| formula | case | theory | remark | ⁶⁹Ga principal hyperfine coupling constant (smallest in magnitude) [MHz] | intermediate-magnitude principal value of the ⁶⁹Ga hyperfine tensor [MHz] | largest-magnitude principal value of the ⁶⁹Ga hyperfine tensor [MHz] |
|---|---|---|---|---|---|---|
| GaN | complex formed by In substituting for Ga and a N-site vacancy (In_Ga–V_N), charge 0, spin 1/2, about Cs symmetry, nucleus: Ga with 3 N at 1.93 to 1.97 Å, 3.32 Å from the atom with the most spin, mean of 2 alike | HSE06 | the isotropic part lacks core polarization | 543 | 543 | 622 |